When Mg$_2$TiO$_4$ (dimagnesium titanate) (P-3m1) is calculated with PBEsol, the volume per atom is 11.3 Å^3/atom.
We ran PBEsol on LaY$_3$O$_6$ (Cm) and found that its volume per atom is 13.9 Å^3/atom.
We ran PET-OMAD-S+D3(BJ) (machine-learned potential) on TiGeO$_4$ (I-4m2) (+2.4% (001) biaxial strain) and found that its volume per atom is 11.1 Å^3/atom.
When MgCd$_4$Te$_2$S$_3$ (Cm) is calculated with PET-OMat-S (machine-learned potential), the volume per atom is 29.3 Å^3/atom.
When Pb$_4$SSe$_2$Te (R3m) (+3% (11-20) biaxial strain) is calculated with HSE06, the volume per atom is 31.1 Å^3/atom.
We ran SevenNet-0 (machine-learned potential) on PbSnSSe (R3m) (at 1.5 GPa) and found that its volume per atom is 26.7 Å^3/atom.
When GaAlNSb (Cc) is calculated with TM, the volume per atom is 17.7 Å^3/atom.
We ran PBEsol on RbAgBr$_2$ (R-3m) and found that its volume per atom is 29.7 Å^3/atom.
We ran GFN1-xTB (tight binding) on C$_7$Ge$_4$Si (P3m1) and found that its volume per atom is 11.4 Å^3/atom.
We ran PBEsol on Rb$_2$AgAlCl$_6$ (Fm-3m) and found that its volume per atom is 24.9 Å^3/atom.
We ran r2SCAN on NbIrCo (P6$_3$/mmc) and found that its volume per atom is 13.8 Å^3/atom.
When CaO3 (Aea2) is calculated with r2SCAN, the volume per atom is 12.1 Å^3/atom.
When Pb3ZrTi2O9 (P4mm) is calculated with mBEEF, the volume per atom is 14.4 Å^3/atom.
We ran r2SCAN on Pd$_4$PtAg$_4$ (I4/mmm) (-1% uniaxial strain parallel to [001]) and found that its volume per atom is 15.9 Å^3/atom.
We ran HSE06 on SrCaMg$_4$Al$_2$Sn$_2$ (Amm2) and found that its volume per atom is 26.0 Å^3/atom.
We ran BEEF-vdW on LaPtN (P42/mmc) and found that its volume per atom is 18.8 Å^3/atom.
We ran PBEsol on Be4CdTe5 (I-4m2) and found that its volume per atom is 24.2 Å^3/atom.
When RbLiMg$_3$O$_4$ (Cm) is calculated with BEEF-vdW, the volume per atom is 13.2 Å^3/atom.
When Mg$_2$HfIn (C2/m) is calculated with r2SCAN, the volume per atom is 21.0 Å^3/atom.
We ran WC on MoWGe$_2$Si$_2$ (Cmmm) and found that its volume per atom is 14.2 Å^3/atom.
When CeNiGe$_3$ (Fmm2) is calculated with PBEsol, the volume per atom is 17.7 Å^3/atom.
When Mg$_2$BN$_2$I (C2/c) is calculated with r2SCAN, the volume per atom is 16.5 Å^3/atom.
We ran r2SCAN on SrMg2As2 (I4/mmm) and found that its volume per atom is 24.4 Å^3/atom.
We ran r2SCAN on GaAl$_2$P$_2$As (P3m1) (at 1 GPa) and found that its volume per atom is 20.9 Å^3/atom.